DFT results

- Y/F co-substituted rutile TiO2 (1 Ti-site Y and 1 O-site F per 8 f.u.), lowest arrangement found, stress-free, space group Cm: r2SCAN+rVV10 (remark: not checked against measurements) effective CN of Y atoms 6, Δr_max(Y) from the ideal site 0.04 Å, Δr_max(O) from the ideal site 0.27 Å, Δr_max(F) from the ideal site 0.06 Å
- P21/c ZrO2 with 12.5% Y on the cation sublattice, 3.12% compensating vacancies on the O sublattice and sequential dopant filling of adjacent (010) cation planes (indexed in the polar cell), stress-free, Zr28Y4O62 cell: r2SCAN+rVV10 average effective coordination number of Y 6.1, mean bond distance of Y to its bonded neighbours 2.239 Å, average effective coordination number of Zr 6.6, mean bond distance of Zr to its bonded neighbours 2.140 Å, average effective coordination number of O 3.4, mean bond distance of O to its bonded neighbours 2.149 Å
- tetragonal (P42/nmc) HfO2 with Y on 12.5% of the cation sites and compensating vacancies on 3.12% of the O sites, clamped to the polar phase's (001) plane at 0% biaxial strain, in its own lowest orientation, one quasi-random Hf28Y4O62 cell: r2SCAN+rVV10 (remark: the tetragonal cell is distorted, and is tetragonal only on average) average effective coordination number of Y 7.3, mean bond distance of Y to its bonded neighbours 2.322 Å, average effective coordination number of Hf 6.5, mean bond distance of Hf to its bonded neighbours 2.127 Å, average effective coordination number of O 3.4, mean bond distance of O to its bonded neighbours 2.145 Å
- antipolar orthorhombic (Pbca) ZrO2 doped with 6.25 cat.% Y, charge-compensated by oxygen vacancies on 1.56% of the O sites, clamped to the polar phase's (111) plane at +3% biaxial strain, in its own lowest orientation, one quasi-random Zr30Y2O63 cell: r2SCAN+rVV10 average effective coordination number of Y 6.4, mean bond distance of Y to its bonded neighbours 2.292 Å, average effective coordination number of Zr 6.6, mean bond distance of Zr to its bonded neighbours 2.162 Å, average effective coordination number of O 3.4, mean bond distance of O to its bonded neighbours 2.167 Å
- Y-substituted m-phase HfO2 (P21/c) with an Y cation fraction of 12.5% and a compensating O-vacancy fraction of 3.12%, stress-free, one quasi-random Hf28Y4O62 cell: r2SCAN+rVV10 average effective coordination number of Y 6.6, mean bond distance of Y to its bonded neighbours 2.272 Å, average effective coordination number of Hf 6.5, mean bond distance of Hf to its bonded neighbours 2.120 Å, average effective coordination number of O 3.4, mean bond distance of O to its bonded neighbours 2.133 Å
- tetragonal Hf0.5Zr0.5O2:Y,P (P42/nmc, 9.38% Y and 9.38% P relative to all cations), stress-free, one quasi-random Hf13Zr13Y3P3O64 cell: r2SCAN+rVV10 (remark: the tetragonal cell is distorted, and is tetragonal only on average) average effective coordination number of Y 7.0, mean bond distance of Y to its bonded neighbours 2.285 Å, average effective coordination number of Hf 6.1, mean bond distance of Hf to its bonded neighbours 2.111 Å, average effective coordination number of Zr 6.1, mean bond distance of Zr to its bonded neighbours 2.124 Å
- antipolar o-ZrO2 (Pbca) containing 6.25% Y and 3.12% Si on a cation basis plus compensating V_O on 1.56% of the O sublattice, stress-free, one quasi-random Zr29Y2SiO63 cell: r2SCAN+rVV10 average effective coordination number of Y 6.8, mean bond distance of Y to its bonded neighbours 2.274 Å, average effective coordination number of Zr 6.7, mean bond distance of Zr to its bonded neighbours 2.143 Å, average effective coordination number of Si 4.0, mean bond distance of Si to its bonded neighbours 1.683 Å
- anatase TiO2 co-doped with 2 Y substituting for Ti and 2 interstitial H per 8 formula units, lowest arrangement found, stress-free, space group P1: r2SCAN+rVV10 (remark: not checked against measurements; the anatase cell is partly reconstructed) effective CN of Y atoms 6.6, Δr_max(Y) from the ideal site 0.69 Å, Δr_max(O) from the ideal site 1.08 Å, average H–ligand bond length 1.040 Å, minimum first-shell bond length R_min of H 0.993 Å, effective CN of H atoms 1.1
- tetragonal (P42/nmc) ZrO2 with Y on 6.25% of the cation sites and Ta on 6.25% of the cation sites, clamped to the polar phase's (001) plane at 0% biaxial strain, in its own lowest orientation, one quasi-random Zr28Y2Ta2O64 cell: r2SCAN+rVV10 average effective coordination number of Y 7.6, mean bond distance of Y to its bonded neighbours 2.307 Å, average effective coordination number of Zr 6.4, mean bond distance of Zr to its bonded neighbours 2.145 Å, average effective coordination number of Ta 5.0, mean bond distance of Ta to its bonded neighbours 1.960 Å
- Pca2_1 Hf0.5Zr0.5O2:Y with 6.25% Y on the cation sublattice and 1.56% compensating plus 1.56% uncompensated V_O on the O sublattice, stress-free, one quasi-random Hf15Zr15Y2O62 cell: r2SCAN+rVV10 average effective coordination number of Y 6.4, mean bond distance of Y to its bonded neighbours 2.258 Å, average effective coordination number of Hf 6.6, mean bond distance of Hf to its bonded neighbours 2.129 Å, average effective coordination number of Zr 6.4, mean bond distance of Zr to its bonded neighbours 2.139 Å
- antipolar orthorhombic (Pbca) HfO2 with Y on 6.25% of the cation sites, compensating vacancies on 1.56% of the O sites and uncompensated vacancies on 1.56% of the O sites, stress-free, one quasi-random Hf30Y2O62 cell: r2SCAN+rVV10 average effective coordination number of Y 6.9, mean bond distance of Y to its bonded neighbours 2.283 Å, average effective coordination number of Hf 6.5, mean bond distance of Hf to its bonded neighbours 2.125 Å, average effective coordination number of O 3.4, mean bond distance of O to its bonded neighbours 2.130 Å
- antipolar orthorhombic (Pbca) ZrO2 doped with 6.25 cat.% Y, charge-compensated by oxygen vacancies on 1.56% of the O sites, stress-free, one quasi-random Zr30Y2O63 cell: r2SCAN+rVV10 average effective coordination number of Y 6.4, mean bond distance of Y to its bonded neighbours 2.258 Å, average effective coordination number of Zr 6.7, mean bond distance of Zr to its bonded neighbours 2.147 Å, average effective coordination number of O 3.4, mean bond distance of O to its bonded neighbours 2.150 Å
- ZrO2:Y,Si (P21/c monoclinic), Y on 12.5% and Si on 6.25% of cation sites, compensating vacancies on 3.12% of O sites, stress-free, one quasi-random Zr26Y4Si2O62 cell: r2SCAN+rVV10 (remark: the monoclinic phase is strongly distorted) average effective coordination number of Y 6.3, mean bond distance of Y to its bonded neighbours 2.258 Å, average effective coordination number of Zr 6.2, mean bond distance of Zr to its bonded neighbours 2.122 Å, average effective coordination number of Si 4.0, mean bond distance of Si to its bonded neighbours 1.664 Å
- yttrium–scandium co-doped tetragonal HfO2 (P42/nmc), on 3.12% and 3.12% of cation sites respectively, with 1.56% of O sites vacant as compensation, stress-free, one quasi-random Hf30YScO63 cell: r2SCAN+rVV10 (remark: the tetragonal cell is distorted, and is tetragonal only on average) average effective coordination number of Y 7.6, mean bond distance of Y to its bonded neighbours 2.317 Å, average effective coordination number of Hf 6.6, mean bond distance of Hf to its bonded neighbours 2.134 Å, average effective coordination number of Sc 5.6, mean bond distance of Sc to its bonded neighbours 2.116 Å
- antipolar o-HfO2 (Pbca) containing 6.25% Y and 3.12% Ce on a cation basis plus compensating V_O on 1.56% of the O sublattice, stress-free, one quasi-random Hf29Y2CeO63 cell: r2SCAN+rVV10 average effective coordination number of Y 6.9, mean bond distance of Y to its bonded neighbours 2.273 Å, average effective coordination number of Hf 6.7, mean bond distance of Hf to its bonded neighbours 2.132 Å, average effective coordination number of Ce 6.5, mean bond distance of Ce to its bonded neighbours 2.275 Å
- antipolar orthorhombic (Pbca) Hf0.5Zr0.5O2 with Y on 6.25% of the cation sites and compensating vacancies on 1.56% of the O sites, clamped to the polar phase's (111) plane at +3% biaxial strain, in its own lowest orientation, one quasi-random Hf15Zr15Y2O63 cell: r2SCAN+rVV10 average effective coordination number of Y 6.4, mean bond distance of Y to its bonded neighbours 2.289 Å, average effective coordination number of Hf 6.7, mean bond distance of Hf to its bonded neighbours 2.148 Å, average effective coordination number of Zr 6.6, mean bond distance of Zr to its bonded neighbours 2.160 Å